First-principles data

r2SCAN run on ZnAg₂SiH₈ [P3m1], at the lattice parameters of Ag₂ZnGeH₈ finished: density of states within about 0.4 eV of the Fermi level = 0.126 states/eV per atom